Calculated properties

At the PBEsol on HSE06 geometries level, a nitrogen interstitial defect (N_i) in c-diindium trioxide (charge +2, spin 1/2, about C1 symmetry, nucleus: In with 6 O at 2.09 to 2.27 Å, 2.6 Å from the atom with the most spin) shows a quadrupole coupling eQVzz/h of ¹¹⁵In of 280 MHz and a net spin on the atom (in its Voronoi cell) of 0.006 electrons.